compound  space group  functional  polycrystalline P-wave velocity [km/s]  transverse elastic wave velocity in the polycrystal [km/s]  elastic Debye temperature θD [K]
B6Rh21Sn2  Fm-3m, no. 225  MACE-MPA-0 (machine-learned potential)  5.570  2.555  366.8